Simulation summary

1. beta-Si₃N₄ in P6₃/m, Sn-for-Si substitution, orientationally averaged, 1×10²⁰ cm⁻³ defects in the -2 charge state, Sn displaced on relaxation into an interstitial–vacancy-like pair, without phonon–carrier scattering: HSE06 (partly with r2SCAN force constants) + T-matrix and Boltzmann transport (remark: the same calculation in r2SCAN missed its lab check on dopants that give free carriers; the defect's scattering is probably a little low; this method makes the pure crystal's conductivity far too high) additional thermal resistivity at room temperature 11 m K/kW